Simulation summary

According to r²SCAN, the nitrogen–carbon complex (N_Ge–C_Ge) in germanium (Ge) (at the measured lattice, charge -1, C3v symmetry, atom: the defect's N, with 3 Ge as neighbours) (remark: a nearby empty level may soften the modes too much; the cell may be too small) has a single-atom spring constant k_max along the stiffest direction with all other atoms clamped of 15.1 eV/Å², a self-force constant along the middle principal axis with the rest of the lattice frozen of 15.1 eV/Å² and a self-force constant along the softest principal axis with the rest of the lattice frozen of 2.83 eV/Å².
At the r²SCAN level, (100) cleavage through a layer of substitutional Al on Cu sites in cubic copper (Cu) (space group Fm-3m) (Al areal density 3.92 nm⁻², i.e. 1 per 4 in-plane primitive cells, uncharged cell, interlayer spacing 1.79 Å at the cut) (remark: not checked against measurements) shows a change in the work of rigid separation from the pure host value, per aluminum atom of -0.07 eV, a σ_max of the rigid traction–separation curve of 23.2 GPa and a relative change in peak traction with respect to the pure crystal of -1.3 %.
According to r²SCAN+rVV10, the etch reaction AlF3(s) + 2 Hacnac(g) → AlF(acnac)2(g) + 2 HF(g) (acnac = 4-iminopent-2-en-2-olate) of bulk crystalline AlF3 (space group R-3c) has an overall ΔE per removed atom of 2.53 eV.
According to r²SCAN on r²SCAN+rVV10 geometries, a surface Mo atom (bonded to H and 10 Mo; level with the adsorbate-free surface's top heavy atom) beside reacted W(NtBu)2(NMe2)2 (split into C10H24N3W (on Mo) and C2H6N (on Mo)) on adsorbate-free Mo(110) (surface concentration Γ = 0.65 nm⁻²) (remark: other products may be lower) has a Q_Bader of Mo (ground state) of 0.08 e and a Bader charge of Mo with the core hole (hole charge included) of -0.35 e.
According to DD-RSH-CAM, a cerium atom occupying an aluminum lattice site (Ce_Al) in magnesium aluminate spinel (space group Fd-3m) (remark: not checked against measurements) has a zero-phonon line (ZPL) for hole capture at q = 0 of 5.20 eV, a lattice relaxation energy for hole capture by the 0 charge state of 1.41 eV, a ⟨ħω⟩ (h⁺ capture, initial q = 0) of 81 meV, a lower bound on the Huang–Rhys factor S for hole capture in charge state 0 of 17.4, a classical barrier height Eb for nonradiative h⁺ capture at q = 0 of 2.56 eV and an Eem (radiative h⁺ capture, initial charge 0) of 3.79 eV.
According to HSE06 on r²SCAN geometries, an O atom (neighbours Ga at 1.85 Å (which has 4 O), Ga at 1.85 Å (4 O), Ga at 1.92 Å (3 O); 3.68 Å from the defect) at an O vacancy holding one H (charge 0; as H on metal; the missing O was bonded to 3 Ga; nearest metals Ga at 1.8 Å, Ga at 2.3 Å, Ga at 2.8 Å, Ga at 3.1 Å and Ga at 3.6 Å) in a-Ga2O3 (remark: not checked against measurements; a learned potential made the glass; this form is never the stable one in HSE06) has a contact hyperfine parameter for O-17 of -177 MHz, a principal value of A(¹⁷O) with the smallest magnitude of -167 MHz, an intermediate-magnitude principal value of the ¹⁷O hyperfine tensor of -168 MHz and a largest-magnitude principal value of the ¹⁷O hyperfine tensor of -198 MHz.
At the r²SCAN level, an O atom (bonded to 3 In and 1 Ga; 3.41 Å from the defect) at interstitial H (charge +1; as a hydroxyl; nearest metals Ga at 2.3 Å, In at 2.4 Å, Ga at 2.6 Å, In at 3.0 Å and In at 3.4 Å) in amorphous In-Ga oxide (In:Ga = 2:1) (remark: such values missed their lab check; a learned potential made the glass) shows a C_Q(¹⁷O) of -3.73 MHz and an asymmetry ηQ of the quadrupole coupling tensor of 0.66.
At the HISS level, an As vacancy near the HfO2/In-terminated InAs(001) interface (1.9 Å into the InAs from interface 1, the upper cation-terminated (001) face of InAs against HfO2, at a site bonded to 4 In, Fermi level at the VBM of InAs, against grey As) (remark: one site in one model; not checked against measurements) shows a formation energy of the +3 charge state of 1.53 eV, a formation energy of the +2 charge state of 2.00 eV, a formation energy of the 0 charge state of 3.18 eV and a formation energy of the -4 charge state of 8.74 eV.
At the ωB97M-V//ωB97X-D3(BJ) level, gaseous Co((CH3)3CNH)(tmeda)Cl (tmeda: tetramethylethylenediamine) shows a ground-state spin multiplicity of 4.
According to r²SCAN ΔSCF on r²SCAN+rVV10 geometries, an O atom (in C4H10AlO3; bonded to O and C; accepting an H bond from O) of the adsorbed product of the step O-AlEt2* + O3 → O-AlEt(CH2CH2-OOOH)* (earlier: AlEt3 monomer binds at O-H and loses Et as C2H6) on hydroxyl-terminated α-Al2O3(0001) at a bridging OH coverage of 15.3 nm⁻² (surface concentration Γ = 0.73 nm⁻²) (remark: its lab check passed, but had no case like this; the product may have lower forms; less sure, as electrons probably drifted into a level that the hole pulls down) has a BE(O 1s) relative to E_vac of the surface prior to adsorption (single-line experimental calibration) of 537.97 eV, a ΔEB(O 1s) relative to the substrate line of 3.73 eV and a relaxation contribution to the O 1s chemical shift with respect to the substrate peak of 0.06 eV.
At the ωB97M-V/SMD//B3LYP-D4 level, B–F hydrolysis of [BF3-F]⁻ (aq, HF-assisted) (1 M etchant, +3 explicit H2O, direct reaction, no adduct formed) (remark: this method missed its lab check) shows a gas-phase electronic contribution to the activation free energy at 25 °C of 45.0 kJ mol⁻¹, an implicit-solvent correction to the activation free energy at 25 °C of 51.7 kJ mol⁻¹, a ΔZPE term of the free-energy barrier ΔG‡ at 25 °C of -2.4 kJ mol⁻¹, a thermal enthalpy correction to ΔG‡ (excluding ZPE) at 25 °C of 4.9 kJ mol⁻¹ and an entropy term (-TΔS) of the free energy barrier at 25 °C of 39.9 kJ mol⁻¹.
According to optB86b-vdW on r²SCAN geometries, iron diffusing by the vacancy mechanism in orthorhombic iridium monosilicide (IrSi) (space group Pnma) (Ir-site species + V_Ir pair, cell setting with b < a < c) (remark: not checked against measurements; an upper bound; activation energies built on it missed their lab check) has a migration barrier Em (∥ [010]) of 2.52 eV, an upper bound on the migration barrier within the (100) plane of 2.78 eV, an upper limit on the migration energy for diffusion in all three dimensions of 3.00 eV and a peak energy of the highest impurity–vacancy exchange step, measured from the most strongly bound impurity–vacancy pair of 2.48 eV.
According to ωB97M-V/SMD//B3LYP-D4, hydrolysis of the Si–O bond in the SiGe cluster model Si(GeH3)3-OH by H2O in aqueous solution (+3 explicit H2O, pure H2O, associative) (remark: this method missed its lab check) has a reactant complex (RC) electronic energy relative to infinitely separated reactants of -37.3 kJ mol⁻¹, an electronic energy change on forming the intermediate adduct from the isolated reactants of 35.5 kJ mol⁻¹, an electronic energy of the second transition state (Si–O bond breaking with hydrogen transfer) with respect to the isolated reactants of 35.7 kJ mol⁻¹ and a product complex (PC) electronic energy relative to infinitely separated reactants of -37.3 kJ mol⁻¹.
At the PBE0-D3(BJ)/SMD//B3LYP-D4 level, aqueous Si-Ge scission with F⁻ as the etching species (SiH2F-GeH3 cluster for SiGe) (microsolvated by 3 extra waters, 1 mol/L etchant, associative route) (remark: this method missed its lab check; ωB97M-V's barriers for Ge and SiGe are far above those from measured etch rates) shows an overall free-energy barrier ΔG‡ (25 °C, largest climb from the reactants or any earlier minimum) of 41.3 kJ mol⁻¹ and a log10(k_Eyring/s⁻¹) per bond at 25 °C with 1 mol/L etchant of 5.6.
According to PBEsol ΔSCF on r²SCAN+rVV10 geometries, a Cl atom (bonded to B, and to Hf of the surface; Cl-B 1.87 Å, Cl-surface Hf 3.00 Å) of intact adsorbed BCl3 on amorphous HfO2 with 6.7 F per nm² (coverage 0.84 per nm²) (remark: not checked against measurements; one small patch, and a learned potential made the glass; the surface is metastable, as it has a lower form) has a chemical shift ΔEb of the chlorine 2p3/2 binding energy relative to chlorine bonded to boron in BCl3 vapour of -2.06 eV.
At the r²SCAN+rVV10 level, a slab model of the tetragonal Hf0.5Zr0.5O2 (101) surface (P42/nmc, free-standing, 6 cation layers) (indexed on a 3.6 × 3.6 × 5.2 Å cell, Hf and Zr in alternate planes, with 2 H2O taken up on each face, doped with 1 Ge for Hf per 45 Å² cell, dopants in the outermost cation layer at the face with the higher vacuum level before doping) (remark: not checked against measurements; sensitive to the arrangement of H) shows a vacuum-level step of the doped film minus that of the undoped film (each as the originally higher-level face minus the other) of -0.16 eV.
According to ωB97X-D3(BJ), an intermediate of the gas-phase ligand exchange Rh(EtCp)(cod) + AlH3 → RhH(cod) + AlH2(EtCp) (singlet, with both the old and the new bonds; cod: 1,5-cyclooctadiene) has a Rh-C internuclear distance for the bond broken in going from reactants to products of 2.26 Å, a Mayer bond order of the Rh–C bond broken in the reaction of 0.68, an Al-H internuclear distance for the bond broken in going from reactants to products of 1.75 Å, a Mayer bond order of the Al–H bond broken in the reaction of 0.43, a rhodium–hydrogen distance for the bond that the reaction forms of 1.63 Å and a rhodium-hydrogen bond order from Mayer analysis for the bond that the reaction forms of 0.53.
At the r²SCAN level, Va_O-mediated S_O diffusion in rutile germania (path: the lowest for long-range travel, charge 0) (remark: a rival form or path lies close; not checked against measurements) shows a migration volume ΔVm = ∂Em/∂P of 14.8 Å³, a strain derivative of the migration barrier for biaxial strain in the (001) plane (tensile positive) of -276 meV/%, a min. dE_m/dε over orientations (uniaxial stress ∥ [100], tensile ε > 0) of -86 meV/% and a maximum strain derivative of the migration barrier over orientations, uniaxial stress along [100] (tensile strain positive) of -61 meV/%.
At the PBEsol (partly with r²SCAN force constants) + T-matrix and Boltzmann transport level, V_Sb in gallium antimonide (GaSb) (q = +1, defect density 1×10²⁰ cm⁻³, without phonon-carrier scattering) (remark: the same calculation in r2SCAN missed its lab check on dopants that give free carriers; the defect's scattering is probably a little low; from a small supercell, whose images affect the defect strongly; the host's gap nearly or wholly closes in this functional; a lower structure may have been missed; this charge state may not be the stable one) shows a defect contribution to the mean phonon scattering rate at 0.5 THz of 1.1 ns⁻¹, a defect contribution to the mean phonon scattering rate at 1 THz of 73 ns⁻¹, a defect contribution to the mean phonon scattering rate at 1.5 THz of 97 ns⁻¹, a defect contribution to the mean phonon scattering rate at 2 THz of 110 ns⁻¹ and a defect contribution to the mean phonon scattering rate at 3 THz of 96 ns⁻¹.
At the rev-vdW-DF2//r²SCAN+rVV10 level, the etch step (*O)Si(OH)3 + H2O(g) + H2O(g) → *OH + H2O(g) + Si(OH)4(g) (H2O breaking the last Si-O back bond, with a second H2O as the proton's relay; once the site has reacted with 2 H2O) on SiO2 (amorphous, free surface OH: 1.4 nm⁻²) (reaction site: Si, initial bonds to O: 1.62, 1.63, 1.63 and 1.64 Å, bond broken: 1.64 Å, cell area: 1.45 nm²) (remark: r2SCAN+rVV10 missed its lab check on barriers; a higher saddle may lie on the way; one patch of a glass that a learned potential made; one site of one small amorphous model; the barrier may be largely the molecule's release from another site; the surface is metastable, as it has a lower form) shows an activation barrier relative to the adsorbed reactants of 2.10 eV, a TS energy relative to isolated reactants of -0.08 eV, a reverse activation energy relative to the adsorbed products of 0.70 eV and an effective activation energy Ea,eff (largest rise from any state to any subsequent state, desorption included) of 3.03 eV.
According to RPBE + defect scattering theory, interstitial N in Pd2Al3 (space group P-3m1) (having pushed one Pd off its site) (remark: not checked against measurements; less reliable, as a host atom has left its site) has a Tr(Δρ0)/(3c) (c → 0) of 32.3 μΩ cm per at.%.
At the r²SCAN-D4/SMD//B3LYP-D4 level, the aq. reaction producing GeH2(ONH2)(SiH3) + H2 from NH2OH + SiH3(GeH3) (undissociated solutes at 1 mol L⁻¹ in pure water, no explicit solvent molecules) (remark: checked against only a few measurements) shows a Gibbs free energy of reaction at 25 °C of 8.7 kJ mol⁻¹.
At the harmonic transition-state theory on r²SCAN+rVV10//rev-vdW-DF2 level, AlH(CH3)2Cl(ads) → AlH(CH3)2(ads) + Cl(ads) on RuAl(110) with mixed Al/Ru termination (remark: the same calculation in rev-vdW-DF2 missed its lab check on barriers; the saddle is mainly another motion than the bond's breaking; the slab's lower magnetic state isn't used; further bonds break past the saddle) shows a 200 °C forward rate constant, log10(k/s⁻¹) of 13.0, a 300 °C forward rate constant, log10(k/s⁻¹) of 13.0, a 400 °C forward rate constant, log10(k/s⁻¹) of 13.0 and a log10 of the reverse rate constant in s⁻¹ at 300 °C, per site at unit coverages of 8.3.
According to B2GP-PLYP-D3(BJ)//ωB97X-D3(BJ), the gas-phase dissociation Ga(NH2)(NHtBu)2 → Ga(NHtBu)2 + NH2 (remark: not checked against measurements) has a ΔE_diss(0 K) of 3.76 eV.